First-principles data

[r²SCAN] RhSnTe (P21/c), (010) surface, 9.9 Å film: E_vac − EF = 4.77 eV